First-principles data

r2SCAN+rVV10 gives Pa2NiBi4 (space group P-4m2) an electrons per atom (filled shells, Pa 6d) of 3.0, an electrons per atom (filled shells, Pa 5f) of 1.8, a band centre from the Fermi level (filled shells, Pa 5f) of -0.91 eV, an electrons per atom (filled shells, Ni 3d) of 8.9, a band centre from the Fermi level (filled shells, Ni 3d) of -2.21 eV and an electrons per atom (filled shells, Bi 6s) of 1.6.
r²SCAN predicts that Sc2Ni9Cu (space group P4/mmm) has an electrons per atom (filled shells, Sc 3d) of 2.1, a band centre from the Fermi level (filled shells, Sc 3d) of -2.60 eV, an electrons per atom (filled shells, Ni 3d) of 8.9, a band centre from the Fermi level (filled shells, Ni 3d) of -1.92 eV, an electrons per atom (filled shells, Cu 3d) of 9.7 and a band centre from the Fermi level (filled shells, Cu 3d) of -2.90 eV.
r2SCAN+rVV10 gives AuTe2S (space group P-1) an electrons per atom (filled shells, Au 5d) of 9.6, a band centre from the Fermi level (filled shells, Au 5d) of -4.52 eV, an electrons per atom (filled shells, Te 5s) of 1.9, a band centre from the Fermi level (filled shells, Te 5s) of -11.42 eV, an electrons per atom (filled shells, Te 5p) of 4.0 and a band centre from the Fermi level (filled shells, Te 5p) of -3.43 eV.
r²SCAN predicts that B2 ErMg has an electrons per atom (filled shells, Er 5d) of 2.5 and a band centre from the Fermi level (filled shells, Er 5d) of -1.16 eV.
r2SCAN+rVV10 gives Sr(SH)2·2H2O (space group C2/m) an electrons per atom (filled shells, O 2p) of 5.0, a band centre from the valence band top (filled shells, O 2p) of -4.70 eV, an electrons per atom (filled shells, H 1s) of 0.5, a band centre from the valence band top (filled shells, H 1s) of -6.35 eV, an electrons per atom (filled shells, S 3p) of 4.9 and a band centre from the valence band top (filled shells, S 3p) of -1.37 eV.
r²SCAN predicts that Eu3P3N7 (space group P2/c) has an electrons per atom (filled shells, N 2p) of 4.1 and a band centre from the valence band top (filled shells, N 2p) of -5.58 eV.
r2SCAN+U+rVV10 predicts that Mn(SO4)(OH)·2H2O (space group P21/c) has an electrons per atom (filled shells, Mn 3d) of 4.9, a band centre from the valence band top (filled shells, Mn 3d) of -3.76 eV, an electrons per atom (filled shells, H 1s) of 0.3, a band centre from the valence band top (filled shells, H 1s) of -7.62 eV, an electrons per atom (filled shells, S 3p) of 1.2 and a band centre from the valence band top (filled shells, S 3p) of -6.78 eV.
r2SCAN+U gives CaCoO3 (space group P-1) an electrons per atom (filled shells, Co 3d) of 6.9, a band centre from the valence band top (filled shells, Co 3d) of -3.38 eV, an electrons per atom (filled shells, O 2p) of 5.0 and a band centre from the valence band top (filled shells, O 2p) of -2.42 eV.
r²SCAN gives Sc3Au4Zn2Ga2 (space group P-3m1) an electrons per atom (filled shells, Sc 3d) of 1.9, a band centre from the Fermi level (filled shells, Sc 3d) of -2.34 eV, an electrons per atom (filled shells, Au 5d) of 9.6, a band centre from the Fermi level (filled shells, Au 5d) of -5.32 eV, an electrons per atom (filled shells, Zn 3d) of 10 and a band centre from the Fermi level (filled shells, Zn 3d) of -7.43 eV.
r²SCAN gives Ni8GaB2 (space group C2/m) an electrons per atom (filled shells, B 2p) of 2.8 and a band centre from the Fermi level (filled shells, B 2p) of -4.66 eV.
r2SCAN+rVV10 predicts that Y3InS (space group Cmcm) has an electrons per atom (filled shells, Y 4d) of 2.1, a band centre from the Fermi level (filled shells, Y 4d) of -2.03 eV, an electrons per atom (filled shells, In 5s) of 1.2, a band centre from the Fermi level (filled shells, In 5s) of -5.53 eV, an electrons per atom (filled shells, In 5p) of 2.6 and a band centre from the Fermi level (filled shells, In 5p) of -1.50 eV.
r²SCAN predicts that TaV5Ru6 (space group Cmmm) has an electrons per atom (filled shells, Ta 5d) of 3.8, a band centre from the Fermi level (filled shells, Ta 5d) of -3.72 eV, an electrons per atom (filled shells, V 3d) of 3.7, a band centre from the Fermi level (filled shells, V 3d) of -2.62 eV, an electrons per atom (filled shells, Ru 4d) of 7.3 and a band centre from the Fermi level (filled shells, Ru 4d) of -3.53 eV.
r²SCAN gives LaZnAl (space group Pnma) an electrons per atom (filled shells, La 5d) of 2.5, a band centre from the Fermi level (filled shells, La 5d) of -2.21 eV, an electrons per atom (filled shells, La 4f) of 0.2, a band centre from the Fermi level (filled shells, La 4f) of -1.45 eV, an electrons per atom (filled shells, Zn 3d) of 9.9 and a band centre from the Fermi level (filled shells, Zn 3d) of -7.46 eV.
r²SCAN gives V6SnP (space group Pm-3) an electrons per atom (filled shells, P 3p) of 3.8 and a band centre from the Fermi level (filled shells, P 3p) of -4.65 eV.
r²SCAN gives NbNi4Rh (space group F-43m) an electrons per atom (filled shells, Nb 4d) of 4.3, a band centre from the Fermi level (filled shells, Nb 4d) of -2.89 eV, an electrons per atom (filled shells, Ni 3d) of 8.8, a band centre from the Fermi level (filled shells, Ni 3d) of -2.23 eV, an electrons per atom (filled shells, Rh 4d) of 8.3 and a band centre from the Fermi level (filled shells, Rh 4d) of -2.64 eV.
r2SCAN+rVV10 predicts that C11H9AuCl3N (space group P-1) has an electrons per atom (filled shells, C 2p) of 2.8, a band centre from the valence band top (filled shells, C 2p) of -4.43 eV, an electrons per atom (filled shells, Cl 3p) of 5.4 and a band centre from the valence band top (filled shells, Cl 3p) of -1.83 eV.